Computed values

reaction Ni(CH₂CHCH)* → Ni* + CH₂CHCH* on Al-terminated NiAl(100) by rev-vdW-DF2 => Ni–C distance in the transition state, breaking bond 2.71 angstrom, imaginary frequency of the transition state (magnitude, rigid slab) 37 cm^-1, net Bader charge of the adsorbate at the transition state -3.20 e, ZPVE correction to the forward barrier height -0.06 eV